Simulation summary

Task: estimate the optB88-vdW on rev-vdW-DF2 geometries result for an ordered monolayer of the sulfonic acid C6H6O3S (R-SO3H → RSO3* + H*, R = phenyl, H* on a surface anion) on clean rutile TiO₂(110) (3.49 molecules per nm², 2 per cell) (remark: this kind of calculation missed its lab check; sensitive to the slab's thickness; such changes were mostly too negative).
Answer: change in work function after coating, taken as the vacuum-level step with band bending neglected -1.33 eV

Task: estimate the r2SCAN on HSE06 geometries result for the B_C-N_C associate in cubic diamond (C) (charge -1, spin 1/2, about Cs symmetry, nucleus: N with 2 C at 1.45 Å and 1 B at 1.52 Å, part of the defect, 2.0 Å from the atom with the most spin) (remark: in a test radical the isotropic part was over 25% off the all-electron value).
Answer: a_iso(¹⁴N) 93.9 MHz and ¹⁴N dipolar HFCC A_dip (A∥ = A_iso + 2A_dip) 11.5 MHz

Task: estimate the PBE0-D3(BJ) on r2SCAN+rVV10 geometries result for the reaction Si-Si + HBr → Si-Br + H-Si of one molecule with one Si-Si bond in Si₄₀C₄₄H₆₀ model of a-SiC:H at 42 at% H (at one 2.31 Å bond picked as typical, with the attacked Si bonded to 1 H, 2 C and 1 Si, and the leaving Si to 2 C and 2 Si at angles of 103°, 113° and 114° to the bond) (remark: the glass is a bond-switching model; the highest of 2 saddles).
Answer: calculated zone-center band gap of the transition-state supercell 3.81 eV

Task: estimate the r²SCAN result for the recoil ejection of F from the surface of initially bare α-Al2O3(0001), then modified (added HF: 0.7 per nm²) (kick along the outward normal to the F atom, which has 1 F-Al bond to the surface and is outermost, 1.37 nm² cell at 0 K) (remark: not checked against measurements).
Answer: E_removal (neutral F to infinite separation, unrelaxed) 7.31 eV

Task: estimate the r²SCAN result for an O atom (bonded to 2 In and 1 Ga; 3.50 Å from the defect) at an O vacancy (charge 0; the missing O was bonded to 1 In, 1 Ga and 1 Zn; nearest metals Ga at 1.6 Å, In at 1.6 Å, Zn at 2.0 Å, In at 3.3 Å and Zn at 3.4 Å) in amorphous In-Ga-Zn-O (In:Ga:Zn = 2:1:2) (remark: such values missed their lab check; a learned potential made the glass).
Answer: ¹⁷O quadrupolar coupling constant C_Q 4.61 MHz and EFG asymmetry parameter η 0.19

Task: estimate the harmonic transition-state theory on optB88-vdW//rev-vdW-DF2 result for the reaction Ti(N(CH3)2)2Cl2* → Ti(N(CH3)2)2Cl* + Cl* on Al-terminated Al3Ti(110) precovered with 7.1 CH3 per nm² (1.4 nm² cell) (remark: the same calculation in rev-vdW-DF2 missed its lab check on clean surfaces' barriers; the layer has a lower arrangement that the search missed; the layer rearranges into a higher form than its reference, and a lower one may exist; the search may have missed a lower arrangement of the layer; the layer is metastable; any barrier to entering the layer is left out; only an estimate, as no saddle converged; may be too fast, as any rise to the separated fragments isn't counted).
Answer: decadic logarithm of the reactive sticking coefficient at 300 °C in the absence of blocking by the layer -7.4

Task: estimate the PBEsol (partly with r2SCAN force constants) + T-matrix result for Rh on Ga's site in wurtzite GaN in P63mc (charge +2) (remark: not checked against measurements; the defect's scattering is probably a little low; a charged defect's resonance can depend on the cell's size; from a small supercell, whose images affect the defect strongly).
Answer: lowest-lying phonon scattering resonance frequency, phase-shift derived, sharp or broad 3.3 THz

Task: estimate the rev-vdW-DF2 result for the band of the O-H stretch of hydrogen-bonded OH bonded to Hf and Si (the lower in wavenumber of 2 such; one mode per cell) at the reacting site after the step O-H* + Hf(NMe2)4 → O-Hf(NMe2)3* + HNMe2 on 4H-SiC(0001) surface with each topmost Si atom terminated by one OH group (1.0 nm² cell) (remark: an idealized termination; the product may have lower forms).
Answer: harm. freq. 3227 cm^-1

Q: What does binary-encounter-Bethe (BEB) theory on G0W0 levels//ωB97X-D3(BJ) give for gaseous VOF3 (name: trifluorooxovanadium) (remark: not checked against measurements)?
A: The total electron-impact ionization cross section at the peak is 7.94 Å² and the electron energy at the peak of the ionisation cross section is 116 eV.

Task: estimate the HISS result for an O vacancy near the interface of amorphous Al₂O₃ on cubic bixbyite In₂O₃(001) (0.1 Å into the amorphous Al2O3 from interface 1) (remark: one site in one model; a nearby site is lower; a lower state of another sort isn't counted; includes a wider rearrangement of the stack; a lower structure may be missing; the same calculation in HSE06 missed its lab check).
Answer: EV-referenced ε(+2/0) of bixbyite In₂O₃ 3.07 eV

Task: estimate the HSE06//r2SCAN+rVV10 result for restructured clean m-ZrO₂(001) after adsorption of 2.8 HBr molecules per nm² (1.07 nm² cell) (remark: a rebuilt layer, which a real surface needn't reach).
Answer: valence-band maximum (VBM) of the upper half-slab on the absolute vacuum scale -7.86 eV and conduction band minimum of the slab's upper half relative to vacuum -3.18 eV

Task: estimate the RPBE//rev-vdW-DF2 result for the reaction HI* → H* + I* on Mo(110) precovered with 2.3 (Cp) per nm² (1.75 nm² cell) (remark: the saddle is mainly another motion than the bond's breaking).
Answer: intrinsic activation energy of the surface step, from the adsorbed reactant 0.08 eV and reverse barrier referenced to the products adsorbed separately 2.53 eV

Task: estimate the HSE06 on r2SCAN geometries result for an O atom (bonded to 1 Ga and 3 Zn; 3.99 Å from the defect) at interstitial H (charge -1; as a hydroxyl; nearest metals Zn at 2.5 Å, Zn at 2.6 Å, Zn at 2.7 Å, Zn at 2.8 Å and Zn at 2.9 Å) in amorphous oxide of Ga and Zn in the atomic ratio 1:5 (remark: such values missed their lab check; a learned potential made the glass; metals trap two of the electrons, and in HSE06 such forms are almost never as stable as charge +1; includes a lasting rearrangement of the glass).
Answer: ¹⁷O quadrupolar coupling constant C_Q -2.56 MHz

Task: estimate the B3LYP-D4/C-PCM result for the third transition state in the aqueous cleavage of the Si-O bond of Si(NH2)(OH)2-OSiH3 (a cluster model of silicon oxynitride) by acid hydrolysis with H3O⁺ (3 further explicit waters, etchant at 1 mol/L, associative path; at this point: H transfer).
Answer: magnitude of the imaginary frequency ν‡ 407 cm^-1

Task: estimate the DD-r2SCAN result for the Al_Ga-Fᵢ associate in InGaZnO₄ in P2/m (with its cations ordered, net spin 1 μB at charge 0 and 0 μB at charge -1).
Answer: ΔQ in the one-dimensional configuration coordinate diagram (0/-1) 4.33 amu^½ Å and maximum atomic displacement between charge states 0 and -1 0.41 Å

Task: estimate the HSE06 on r2SCAN geometries result for interstitial O at the Sb core of the 90° Shockley partial in GaSb in F-43m (Burgers vector 1/6⟨112⟩, line along ⟨110⟩, glide plane (111), core structure: glide set, with the double-period reconstruction, one defect per 17.3 Å of line) (remark: the same calculation in r2SCAN missed its lab check in Si; an electronic state is unsure).
Answer: dislocation binding energy of the defect with charge 0, positive if attractive 0.72 eV

Q: What does r2SCAN+rVV10 give for the band of the Mo-Cl stretch of Cl bonded to Mo (mixed with the motion of the slab's own bonds; one mode per cell) at the reacting site after the step O-H* + MoO2Cl2 → O-MoO2Cl* + HCl on TiN(111) with a full layer of O on the sites of the next N layer and H on one O in three (0.9 nm² cell) (remark: an idealized termination; the product may have lower forms)?
A: The mean internuclear distance r of the bonds taking part in the stretch is 2.249 Å, the Cartesian IFC between the bonded atoms in the bond direction is 16.7 eV/Å² and the fraction of the band's vibrational character from the assigned motion is 50 %.

Q: What does rev-vdW-DF2 with HSE06 band edges give for W on Ga's site in Ga7AlAs8 in F-43m (an ordered alloy, on the 4a site with 4 As neighbours at a mean 2.46 Å, with the pure elements as reservoirs) (remark: not checked against measurements)?
A: The formation energy (EF = Eg/2) is 3.50 eV and the most stable charge state with the Fermi level at midgap is 1 e.

Q: What does harmonic transition-state theory on RPBE//rev-vdW-DF2 give for the loss of H from Rh(acac)(CO)₂* to give Rh(CH₃C(O)CHC(CH₂)O)(CO)₂* and H* on Rh(211) precovered by Al at 5.6 per nm² (1.78 nm² cell, acac: acetylacetonate) (remark: may be too fast, as any rise to the separated fragments isn't counted)?
A: The common logarithm of the reaction probability per molecule striking the surface from the gas at 300 °C is 0.0.

Q: What does HSE06 on r2SCAN+rVV10 geometries give for wurtzite ZnO alloyed with Li and Y at 4.17% and 4.17% of the cation sites, respectively (stress-free, one quasi-random Zn44Li2Y2O48 cell, lowest unconstrained path found for polarization reversal in 48 formula units)?
A: The calculated VBM–CBM gap (at the transition state) is 2.70 eV.

Task: estimate the r2SCAN with HSE06 band edges result for a W_Be center in wurtzite BeO (in the growth that favours it most, with chemical potentials relative to the elements of 0 eV for W and -2.8 eV for Be) (remark: an unsure finite-size correction; not checked against measurements).
Answer: ΔEf(q = +4) with the Fermi energy at the VBM -5.13 eV, ΔEf(q = +3) with the Fermi energy at the VBM -3.88 eV, ΔEf(q = +2) with the Fermi energy at the VBM -1.70 eV, ΔEf(q = -3) with the Fermi energy at the VBM 32.15 eV and ΔEf(q = -4) with the Fermi energy at the VBM 40.99 eV

Q: What does r2SCAN-D4//ωB97X-D3(BJ) give for the homogeneous gas-phase protolytic reaction between SiH₂IOCH₃ and CH₃OH producing SiH₂(OCH₃)₂ and HI (remark: the same calculation in ωB97M-V missed its lab check on activation energies)?
A: The singlet TS enthalpy relative to isolated reactants (T = 298 K) is 31.5 kJ/mol.

Q: What does rev-vdW-DF2//r2SCAN+rVV10 give for the reaction Ga(HCOO)* + 2 F* → Ga vacancy + GaF2(HCOO)(g) at a top Ga atom (originally bonded to 5 F) on a-GaF₃ (1.39 nm² cell) (remark: not checked against measurements; one site of one small amorphous model)?
A: The E_des(etch product) is 2.38 eV.

Q: What does r2SCAN+rVV10 give for the etch step (*O)2SiF2 + HF(g) + H2O(g) → (*O)SiF3 + *OH + H2O(g) (HF breaking the Si-O back bond, with H2O as the proton's relay; once the site has reacted with 1 HF) on low quartz SiO₂(101̄0) with 7.6 vicinal silanols per square nanometre (1.31 nm² cell)?
A: The change in perpendicular dipole moment per cell from the starting surface to the end of the step (positive towards the vacuum, any evolved gas removed) is -0.22 e Å.